Computed values

At the rMS-RPBEl level, a substitutional As impurity at the Se site in a sheet of Th2S2SeH2 (1-in-4 replacement) shows an E_vac − E_CBM of 6.60 eV.
According to DFT-r2SCAN, a (100) slab of MoTa (P4/nmm) (8.0 Å thick film) has a calculated band-gap energy of 0.00 eV.
At the MACE-MPA-0 (machine-learned potential) level, a (010) slab of AgPdS4 (P2/c) (11.6 Å thick film) shows a specific surface energy of 0.23 J m-2.
According to r2SCAN+D3(BJ), a (100) slab of In2La4O (I4/mmm) (9.8 Å thick film) has an E_vac − E_F of 2.62 eV.
At the DFT-PBEsol level, a neutral Cs interstitial in CsMg2Zn2As3 (P-4m2) (32-atom cell, from the pure elements) shows an E_form of 4.87 eV.
At the DFT-HSE06 level, Sn2InAu4Sb (Pmm2) shows an E_f of -0.09 eV per atom.
At the SevenNet-0 (machine-learned potential) level, a neutral Ni-site vacancy in CuNiSr2 (R3m) (pure-element reservoirs, 28-atom supercell) shows an E_form of 0.36 eV.
At the r2SCAN+rVV10 level, Mg4In3Ga (P4/mmm) shows an atomic volume of 21.4 Å³ per atom.
According to optB88-vdW, a substitutional Te impurity at the Se site (site 2 of 5) in Sn4TaSe10 (P-3m1) (1-in-30 replacement) (remark: doubtful: it includes the strain energy of another functional's geometry) has a substitutional energy of 0.52 eV.
At the DFT-r2SCAN level, Ti substituting for W (site 2 of 2) in monoclinic WO3 (P21/c) (1 in 8) shows a maximum spin magnetic moment on a single atom of 0.722 Bohr magnetons.
According to EAM (force field), a (110) slab of CoMoTaTi (F-43m) (4.3 Å thick film) has a specific surface energy of 1.80 J m-2.
At the MACE-MPA-0 (machine-learned potential) level, a neutral As vacancy (next to 4 In) in In5Ga2As3Sb4 (Cm) (42-atom cell, from the pure elements) shows an E_form of 1.65 eV.
According to DFT-PBEsol, a substitutional Pt impurity at the Fe site in Fe3VZr2 (R-3m) (1-in-12 replacement) has a lattice parameter a of 5.066 Å, a unit-cell edge length c of 11.48 Å, a mean dopant–neighbour distance over the 12 closest atoms of 2.733 Å and a ΔV_atom/V_atom of 1.558 %.
At the HSEsol level, CdMg2Se2Te (Cmc2_1) shows a calculated E_g^dir of 2.643 eV.
According to GFN1-xTB (tight binding), PbSi3C2Ge2 (Fmm2) has an atomic volume of 17.8 Å³ per atom.
At the DFT-PBEsol level, RbKCs2As6 (Fmm2) shows an E_f of -0.40 eV per atom.
According to mBEEF, MgScS2 (R-3m) has a density of states within about 0.2 eV of the Fermi energy of 0.432 states/eV per atom and a mean Fermi velocity ⟨v_F⟩ of 4.502 10⁵ m/s.
At the r2SCAN+rVV10 level, a neutral Hf antisite on the Pt site in Pt3Hf5 (P6_3/mcm) (Pt-rich case, periodic cell with 32 atoms) (remark: doubtful: it includes the strain energy of another functional's geometry) shows an E_form of 5.21 eV.
According to SevenNet-l3i5 (machine-learned potential), HfSiO4 (hafnium silicate) (I4_1md) (remark: doubtful: the cell and its end members may not have kept one structure) has a formation energy referenced to the P42/mnm phases of HfO2 and SiO2 of 155.0 meV/atom.
According to DFT-r2SCAN, a (11-20) film of Y4C2Te (with a thickness of about 7 Å, orientation given in the ordered crystal's own axes) has a density of states within about 0.2 eV of the Fermi energy of 0.272 states/eV per atom.
At the DFT-PBEsol level, BeNa2GeCl6 (R3) shows an electron effective mass of 1.29 m_e.
According to DFT-PBEsol, a substitutional Cu impurity at the Al site (site 2 of 2) in SrAl4O7 (strontium dialuminate) (C2/c) (1-in-16 replacement) has a calculated largest energy gap near the Fermi level of 2.959 eV and a calculated energy separation between the highest filled and lowest empty states of 0.336 eV. Measurements on SrAl4O7 (C2/c) find an optical gap of 5.11 eV (powder, doped with 15% Dy3+, combustion synthesis, UV absorption).
At the HISS level, a (110) slab of Pb2SeO4F2 (C2/c) (8.7 Å thick film) (remark: doubtful: it includes the strain energy of another functional's geometry) shows a specific surface energy of 0.21 J m-2.
At the optB86b-vdW level, AuPtCa2N (P4/mmm) shows a density of states within about 0.4 eV of the Fermi energy of 0.437 states/eV per atom.
According to DFT-PBEsol, Ra2ScSbO6 (Fm-3m) has a low-frequency dielectric constant of 22.0.
According to DFT-PBEsol, a neutral Fe-site vacancy in Ba2FeNbO6 (barium iron niobate) (Fm-3m) (simulation box of 40 atoms) (remark: not the ground state; doubtful: the moment doesn't fit the electron count, so bands are partly filled on this k-mesh) has a total magnetic moment per cell of 11.33 Bohr magnetons and a maximum spin magnetic moment on a single atom of 3.019 Bohr magnetons.
At the DFT-HSE06 level, a neutral Sc antisite on the Mg site (site 2 of 2) in Pt12ScMg3 (P4/mmm) (simulation box of 32 atoms) shows a density of states within about 0.4 eV of the Fermi energy of 0.598 states/eV per atom.
According to OFR2, Ga4N3P (R3m) has a density of states within about 0.4 eV of the Fermi energy of 0.055 states/eV per atom.
According to DFT-PBEsol, Mn substituting for Al in 2H-CuAlO2 (P63/mmc) (1 in 8) has a total magnetic moment per cell of 4 Bohr magnetons and a maximum spin magnetic moment on a single atom of 3.382 Bohr magnetons.
At the HSEsol level, a (10-10) slab of Sn2GaLa6 (P-62m) (21.2 Å thick film) shows an E_vac − E_F of 2.59 eV.
At the DFT-r2SCAN level, a substitutional Br impurity at the Cl site in TiInTl2Cl6 (R-3) (1-in-18 replacement) shows a lattice parameter a of 7.925 Å, a unit-cell edge length c of 16.51 Å, a mean nearest-neighbor distance d_NN of the dopant site of 2.661 Å and a ΔV_atom/V_atom of 1.422 %.
According to DFT-HSE06, a neutral Zr vacancy (next to 12 Zr) in YZr11 (P6/mmm) (36-atom cell, Zr-rich) (remark: doubtful: it includes the strain energy of another functional's geometry) has an E_form of 1.18 eV.